With PBEsol ΔSCF on r2SCAN+rVV10 geometries, we obtain for a Zr atom (bonded to 4 Cl, and to 2 Ge of the surface) of intact adsorbed ZrCl4 on bare Si₀.₅Ge₀.₅(100) in the p(2×2) buckled-dimer reconstruction (0.82 nm⁻² coverage) (remark: not checked against measurements; one random arrangement of the alloy; less sure, as electrons probably drifted into a level that the hole pulls down; less sure for a transition metal in a compound) a zirconium 3d5/2 core-electron binding energy shift (ΔCEBE) from Zr bonded to 4 Cl in gaseous ZrCl₄ of -2.79 eV.